DFT results

reaction between CH3COOH and SiF2(OH)(OSiH3) in aqueous solution giving SiF2(OH)(OC(O)(CH3)) and SiH3(OH), in pure water, 1 M undissociated molecules, continuum solvation only by r2SCAN-D4/SMD//B3LYP-D4 (remark: checked against only a few measurements) → Gibbs energy of reaction at 25 °C 34.0 kJ/mol
a 2-atom Ni cluster on bare tetragonal W2N(001), of the β-Mo2N type, lowest flat-lying form by PBEsol (remark: the surface is metastable, as it has a lower form) → shortest Ni-Ni distance within the cluster 2.35 Å, shortest distance to a surface N atom 1.81 Å, net Bader charge on the cluster -0.46 e, net Hirshfeld spin moment on the cluster 0.0 μB, adhesion energy against the free cluster frozen in this shape (positive if bound) 7.21 eV
a-InGaZnO4:H_i, realization no. 5 of the 168-atom cell by HSE06 (relaxed in HSE06) (remark: a learned potential made the glass; the activation energy is too high, to judge by measurements) → long-range migration barrier from the deepest site (charge +1) 1.35 eV
the reaction iPr-amd* → CH3CH(CH3)NC(CH2)NCH(CH3)CH3* + H* on Si-terminated CoSi2(111), iPr-amd: N,N'-diisopropylacetamidinate by optB88-vdW//rev-vdW-DF2 (remark: the same calculation in rev-vdW-DF2 missed its lab check) → activation barrier from the adsorbed reactant 0.81 eV
isolated Al adatom on tetragonal D0_22 Al3V(101) with Al termination, ideal surface with the energetically preferred termination by PBEsol (remark: the same calculation in r2SCAN missed its lab check on pure metals' adatoms; this ideal face wouldn't be stable in equilibrium) → migration barrier (along [010]) 0.91 eV, migration barrier (across [010]) 1.21 eV
amorphous indium gallium zinc oxide with an atomic ratio of In:Ga:Zn = 5:1:6, In atom (neighbours O at 2.01, 2.08, 2.19, 2.22 and 2.40 Å; nearest metal In at 3.11 Å; 6.75 Å from the defect) at an O vacancy (charge +1; the missing O was bonded to 2 In and 2 Zn; nearest metals In at 1.7 Å, In at 2.1 Å, Zn at 2.4 Å, Zn at 2.7 Å and Zn at 2.9 Å) by r²SCAN (remark: not checked against measurements; a learned potential made the glass; it may ionize in a larger cell; this method's Ga and In couplings were 30 to 70% too small in two measured radicals; the isotropic part lacks core polarization; this form is never the stable one in HSE06) → isotropic ¹¹⁵In hyperfine coupling 44.5 MHz, principal ¹¹⁵In hyperfine value (smallest in size) 44.0 MHz, principal ¹¹⁵In hyperfine value (middle in size) 44.2 MHz, principal ¹¹⁵In hyperfine value (largest in size) 45.3 MHz
Mo(CO)(N2)(g) dissociating to Mo(CO)(g) and N2(g) by B2GP-PLYP-D3(BJ)//ωB97X-D3(BJ) (remark: not checked against measurements; a ground state's spin is unsure) → bond dissociation energy at 0 K 0.84 eV
the D023 Al3Zr(114) / 7.7 F atoms per nm² / D023 Al3Zr(114) junction, listed from the bottom up, close-packed rows parallel, the two leads aligned by PBEsol (remark: the same calculation in r2SCAN missed its lab check; an idealized interface; the parted faces rebuild) → work of separation (at the weakest cut) 1.60 J/m²
Ti(HI)(NH)* fragmentation step giving Ti(NH)* + HI* on a TiN(100) slab with an N/Ti mixed termination by RPBE//rev-vdW-DF2 (remark: this method puts whole depositions too far uphill) → reaction energy (each species adsorbed separately) 0.61 eV
acac overlayer on the (111) face of iridium, 1.03 nm² cell, acac: acetylacetonate by rev-vdW-DF2 → work function (3.9 per nm²) 3.44 eV, mean Bader charge per adsorbate (3.9 per nm²) -0.64 e
a-GaZnO (Ga:Zn = 1:1), O atom (bonded to 2 Ga and 1 Zn; 3.07 Å from the defect) at interstitial H (charge +1; as a hydroxyl; nearest metals Ga at 2.2 Å, Zn at 2.4 Å, Zn at 2.5 Å, Zn at 2.6 Å and Ga at 2.7 Å) by HSE06 on r2SCAN geometries (remark: such values missed their lab check; a learned potential made the glass) → quadrupole coupling C_Q of ¹⁷O 5.55 MHz
amorphous SiO2 with 4.1 OH per nm², etch step (*O)2SiF2 + HF(g) + HF(g) → (*O)SiF3 + *OH + HF(g) (HF breaking the Si-O back bond, with a second HF as the proton's relay), at a site where one Si atom starts bonded to F at 1.58, F at 1.58, O at 1.59, O at 1.61 Å, 1.45 nm² cell by RPBE//r2SCAN+rVV10 (remark: r2SCAN+rVV10 missed its lab check on barriers; a better way to the gas may need less; one patch of a glass that a learned potential made; one site of one small amorphous model; the reference surface relaxed to a lower form; the surface is metastable, as it has a lower form) → overall barrier (largest rise from any state to a later one, desorption included) 1.22 eV
InF3(01-12) slab, ligand transfer F* + AlCl(CH3)2 → Cl* + AlF(CH3)2, which hands Cl to a top In atom (originally bonded to 6 F), A = 1.17 nm² per surface cell by r2SCAN+rVV10 (remark: the saddle may be that of another motion) → Bader charge of the reacting In atom at the transition state 2.15 e, Bader charge of the reacting F atom at the transition state -0.83 e, Bader charge of the reacting Al atom at the transition state 2.45 e, Bader charge of the reacting Cl atom at the transition state -0.68 e
amorphous indium gallium zinc oxide with an atomic ratio of In:Ga:Zn = 2:2:1, O atom (bonded to 2 Ga and 1 Zn at 1.82 to 1.97 Å), non-defective cell, melt-quench realization 6 by r²SCAN (remark: such values missed their lab check; a learned potential made the glass) → quadrupole coupling C_Q of ¹⁷O 5.01 MHz, field-gradient asymmetry η 0.56
OH⁻ + GeF2(OH) fragmentation channel in DEA to gaseous GeF2(OH)2 by PBE0-D3(BJ)//ωB97X-D3(BJ) (remark: not checked against measurements) → thermochemical threshold energy at 0 K 2.69 eV
coincidence interface of C54 TiSi2(001) with Si-terminated 3C-SiC(111), surface meshes matched 3:7, azimuthal rotation 10.7°, epitaxial strains in SiC of 1.6% and 1%, Miller indices for a < b < c by PBEsol (remark: not checked against measurements; an idealized interface; its electronic or magnetic state is unsure) → work of cleaving inside the TiSi2, leaving its interfacial layer attached 3.23 J/m²
gas-phase DEA reaction AsO(OH)2 + e⁻ → As(OH)2 + O⁻ by B2GP-PLYP-D3(BJ)//ωB97X-D3(BJ) (remark: not checked against measurements) → thermochemical threshold energy at 0 K 2.10 eV
tetragonal Ca5Si3 (calcium silicide) [I4/mcm, #140], at the r2SCAN equilibrium geometry by PBEsol + Boltzmann transport with a constant mean free path (remark: the same calculation in r2SCAN missed its lab check; the structure isn't fully relaxed; the mean Hall coefficient's sign depends on the scattering that is assumed) → ordinary weak-field Hall coefficient at 295 K (negative if electron-like) (field along a) 29.1 ×10⁻¹⁰ m³/C, ordinary weak-field Hall coefficient at 295 K (negative if electron-like) (field along c) -33.3 ×10⁻¹⁰ m³/C, ordinary weak-field Hall coefficient at 295 K (negative if electron-like) (averaged over directions) 8.27 ×10⁻¹⁰ m³/C
gaseous HfCl3(O2CH), name: trichloro(formato)hafnium by ωB97M-V//ωB97X-D3(BJ) → Hf 5d share of the extra electron's orbital in the relaxed anion 69 %, Hf 6s share of the extra electron's orbital in the relaxed anion 20 %, share of the extra electron's orbital in the relaxed anion that lies outside the free atoms' occupied shells 8 %, root-mean-square radius of the extra electron's orbital in the relaxed anion 1.6 Å
CrCl2⁺ formation from gas-phase CrCl3 (e⁻ + CrCl3 → CrCl2⁺ + Cl + 2e⁻) by PBE0-D3(BJ)//ωB97X-D3(BJ) (remark: not checked against measurements) → thermochemical threshold energy at 0 K 12.62 eV
amorphous HfO2 with 6.7 F/nm², reaction Hf(hfac)* + 3 F* → Hf vacancy + HfF3(hfac)(g) at a top Hf atom (originally bonded to 5 F and 1 O), A = 1.19 nm² per surface cell by r2SCAN+rVV10 (remark: not checked against measurements; a state may be metastable; one patch of a glass that a learned potential made; the surface is metastable, as it has a lower form) → desorption energy of the etch product 4.74 eV
a (111) superlattice of perovskite SrTiO3 and SrSnO3, 1 and 1 cation planes in turn, stress-free, space group P21/c, pseudocubic axes a ≤ b ≤ c by PBEsol on r2SCAN+rVV10 geometries (remark: not checked against measurements) → mean Born effective charge of Ti along a 6.02 e, mean Born effective charge of Ti along b 6.01 e, mean Born effective charge of Ti along c 6.01 e, mean Born effective charge of O along a -2.68 e, mean Born effective charge of O along b -2.70 e, mean Born effective charge of O along c -2.70 e
C impurity in a Σ13 [-111](431) symmetric tilt boundary of BCC Mo, areal solute density 0.99 atoms/nm² by RPBE (remark: the same calculation in r2SCAN missed its lab check) → segregation energy from its most stable site in bulk Mo (negative if bound) (most stable site) -1.56 eV
N on O's site in amorphous In-Ga-Zn oxide (In:Ga:Zn = 2:1:2), at an O site originally bonded to Ga at 1.82 Å, Ga at 1.85 Å, Zn at 1.98 Å, Fermi level at the conduction band minimum, against ½N2 and ½O2 by DD-PBE0 (remark: a learned potential made the glass; not checked against measurements, and a related check on crystals missed; one site in one model) → formation energy (charge +1) 5.66 eV, formation energy (charge -1) 3.64 eV